Formula, Case, Method, Remark, Total spin magnetization in charge state -1 [Bohr magnetons], "Minimum bond length at the C atom (C–O bond), charge state -1 [Å]", "q_IAO(C), charge state -1 [e]", "Largest atomic Hirshfeld spin population, on C, charge state -1 [Bohr magnetons]"
C_i defect near the interface of nitrided SiO2 on the (11-20) face of 4H-SiC, "5.3 Å into the amorphous SiO2 from interface 2, bonded to 1 O + 1 Si at charge +2, bonded to 1 O + 2 Si at charge -1", HSE, one site in one model, 1, 1.335, -0.51, 0.46